DFT results

At the r²SCAN level, orthorhombic Zr2Si in Pnma (-1.2% biaxial strain in the (001) plane) shows a mean density of states in a window of roughly ±0.4 eV centred on E_F of 0.907 states/eV per atom, a ΔE vs. the undeformed cell of 3.610 meV/atom and a mean in-plane normal stress in the tension-positive convention of -2.404 GPa.
At the LDA level, trigonal NbPt4SSe9 in P3m1 shows a mean density of states in a window of roughly ±0.4 eV centred on E_F of 0.299 states/eV per atom.
According to r²SCAN, cubic Ni2GeS4 in Fd-3m (+1.5% biaxial strain in the (001) plane) has a mean density of states in a window of roughly ±0.4 eV centred on E_F of 0.699 states/eV per atom, a ΔE vs. the undeformed cell of 1.467 meV/atom and a mean in-plane normal stress in the tension-positive convention of 0.895 GPa.
According to HSE06, trigonal SnTi3Se6Te2 in P3m1 (at 4.5 GPa) has a mean density of states in a window of roughly ±0.4 eV centred on E_F of 0.273 states/eV per atom.